Sc5InN6 (P2/m) by PBEsol0 -> computed largest energy gap near the Fermi level 2.199 eV, computed energy gap between occupied and unoccupied states 2.199 eV